First-principles data

When Mg2BiSbO6 [R3] is calculated with r²SCAN, the peak electromechanical coupling k² of the shear thickness mode is 1.7 %, the max. e31,f (clamped film) is 0.65 C/m² and the maximum harvesting FOM (e31,f)²/(ε_0ε_r) is 2.8 GPa.
We ran r²SCAN+rVV10 and r²SCAN on CdZnSe2 [Pmn21] and found that its peak electromechanical coupling k² of the shear thickness mode is 1.5 %, its max. e31,f (clamped film) is 0.26 C/m² and its maximum harvesting FOM (e31,f)²/(ε_0ε_r) is 0.8 GPa.